AlAs (F-43m) with Ge on 1.56% of the Al sites (3.4×10²⁰ cm⁻³), periodic array of neutral dopants, at the undoped r2SCAN lattice, no spin-orbit coupling / r²SCAN (remark: not checked against measurements) / proportion of the CBM wavefunction residing on Ge 2.2 % / conduction band edge spin splitting (minority minus majority) 0.006 eV
heavily Ge-doped InAlP2 (P-4m2) with 6.25% substitution on the Al sublattice (6.8×10²⁰ cm⁻³), ordered alloy, periodic array of neutral dopants, at the undoped r2SCAN lattice, no spin-orbit coupling / LAK on r²SCAN geometries (remark: not checked against measurements) / proportion of the CBM wavefunction residing on Ge 3.0 % / conduction band edge spin splitting (minority minus majority) 0.015 eV